DFT results

Hf$_{2}$MnRh (P4/mmm, No. 123)
functional: HSE06
remark: doubtful
⟨v$_{F}$⟩: 6.143 10⁵ m/s

Zn$_{2}$AuAl (P4/mmm, No. 123), at the lattice parameters of Ag$_{2}$AuAl
functional: LDA
remark: doubtful
⟨v$_{F}$⟩: 10.60 10⁵ m/s

RuSi (ruthenium monosilicide) (Fm$\bar{3}$m, No. 225)
functional: PBEsol
remark: doubtful
⟨v$_{F}$⟩: 3.587 10⁵ m/s

L12 VPd$_{3}$, (001)-plane biaxial strain: -0.5%
functional: WC
remark: doubtful
⟨v$_{F}$⟩: 2.094 10⁵ m/s

RuPtCuAl (F$\bar{4}$3m, No. 216)
functional: MVS
⟨v$_{F}$⟩: 3.332 10⁵ m/s

Fe$_{2}$NiPd (P4/mmm, No. 123)
functional: PBEsol
remark: doubtful
⟨v$_{F}$⟩: 4.753 10⁵ m/s

Sr$_{2}$CoGe (R3m, No. 160), under uniaxial strain of +1% in the [0001] direction
functional: r2SCAN+rVV10
remark: doubtful
⟨v$_{F}$⟩: 3.031 10⁵ m/s

AsTe (Cmcm, No. 63)
functional: rev-vdW-DF2
remark: doubtful
⟨v$_{F}$⟩: 11.12 10⁵ m/s

TiNi$_{2}$Pt (P4/mmm, No. 123), (001)-plane biaxial strain: -1.5%
functional: PBEsol
⟨v$_{F}$⟩: 2.842 10⁵ m/s
E$_{strain}$: 7.039 meV per atom
average in-plane stress (tensile positive): -5.948 GPa

RuNi$_{3}$ (Pm$\bar{3}$m, No. 221)
functional: PBEsol
remark: doubtful
⟨v$_{F}$⟩: 2.421 10⁵ m/s

3R-NbS2 (R3m), +3% uniaxial strain along [11-20], other dimensions held
functional: LDA
⟨v$_{F}$⟩: 2.440 10⁵ m/s
E$_{strain}$: 9.565 meV per atom
uniaxial normal stress (compression negative): 5.341 GPa

PtCoGeSi (P4mm, No. 99), at the lattice parameters of PtTiGeSi
functional: LDA
⟨v$_{F}$⟩: 2.999 10⁵ m/s
largest on-site spin moment: 0.000 μB